- La4Nb6O19 [I222]: DFT (r2SCAN) ρ 6.20 g/cm³, E_hull (compound itself excluded from the hull) 86 meV/atom, atomisation energy per atom 6.93 eV/atom
- NaSn2As2 [R-3m]: r2SCAN+rVV10 E_hull (compound itself excluded from the hull) -24 meV/atom, DOS at the Fermi level 0.30 per eV per atom
- Al2BiSb [P-4m2, tetragonal]: DFT (r2SCAN) formation energy -0.13 eV/atom
- NbFeGa2 [Pbam, orthorhombic]: DFT (r2SCAN) maximum on-site magnetic moment 2.52 μB, saturation magnetization 0.00 T, magnitude of the spin polarization at the Fermi level 0.00 %, E(lowest non-FM order) − E(FM) -5.5 meV per magnetic atom
- BaCu2Se2 [I4/mmm]: DFT (r2SCAN) ρ 6.52 g/cm³, E_hull (compound itself excluded from the hull) 28 meV/atom, atomisation energy per atom 4.00 eV/atom
- Sr7PbO8 [Fm-3m, cubic]: DFT (r2SCAN) magnetization M 0.00 μB/atom
- Ta6RhS2 [I4/mmm]: rev-vdW-DF2 ρ 13.66 g/cm³, E_hull (compound itself excluded from the hull) 93 meV/atom, DOS at the Fermi level 0.74 per eV per atom
- SrBe4SnO7 [P63mc, hexagonal]: r2SCAN+rVV10 formation energy -2.88 eV/atom
- Th2N3H2 [R-3m, rhombohedral]: r2SCAN+D4 bulk modulus B 66 GPa
- YSc3Se6 [R3]: r2SCAN+rVV10 formation energy -1.98 eV/atom
- SrAu2SnS4 [C2221, orthorhombic]: an optimally tuned hybrid with spin-orbit coupling theoretical VBM–CBM gap 1.60 eV
- VSiAs(001) slab [P4/nmm, tetragonal]: DFT (r2SCAN) surface energy σ 1.03 J/m2
- NaTl4In5Se10(100) slab [I4/mcm, tetragonal]: r2SCAN+rVV10 VBM depth below vacuum 5.85 eV
- antifluorite potassium sulfide, P incorporated on the S sublattice: r2SCAN+rVV10, against HSE06's band edges position of the defect's donor level below E_CBM 2.72 eV, EA − EV 2.33 eV, deepest defect level measured from the nearest band edge 1.03 eV
- TbMoSi [Pmmn]: DFT (r2SCAN) rigidity modulus 61 GPa, modulus of elasticity 155 GPa
- Ba40NbGeBi14O16 [I4/mmm, tetragonal]: r2SCAN+rVV10 maximum on-site magnetic moment 3.71 μB, saturation magnetization 0.00 T, E(lowest non-FM order) − E(FM) -2 meV per magnetic atom
- Ag3Al5S9 [P1]: r2SCAN+rVV10 ρ 3.45 g/cm³, E_hull (compound itself excluded from the hull) 58 meV/atom, atomisation energy per atom 4.24 eV/atom
- Rb2AgVSe4 [Fddd, orthorhombic]: r2SCAN+rVV10 atomic volume 42.6 Å³/atom
- LaHfTaO6 [Pna21, orthorhombic]: DFT (r2SCAN) bulk modulus B 171 GPa
- LaB2C2(112) slab [P4/mbm, tetragonal]: DFT (r2SCAN) surface energy σ 1.70 J/m2
- NaPb2NdTi4O12 [Pm, monoclinic]: DFT (r2SCAN) rigidity modulus 49 GPa, modulus of elasticity 129 GPa
- BaBe13 [Fm-3c, cubic]: DFT (r2SCAN) ρ 2.82 g/cm³, atomisation energy per atom 3.64 eV/atom, DOS at the Fermi level 0.11 per eV per atom
- ThTi2O6 (thorium titanate) [C2/m, monoclinic], O monovacancy: r2SCAN, against HSE06's band edges position of the defect's donor level below E_CBM 0.93 eV, deepest defect level measured from the nearest band edge 1.05 eV
- SrLaPt2 [Amm2, orthorhombic]: DFT (r2SCAN) bulk modulus B 69 GPa